Computed values

Formula, Symmetry, Method, Energy release (−ΔE) on reactive uptake of CO₂ [eV per molecule]
Ba₃(AsO₄)₂, R-3m, HSE06, 0.85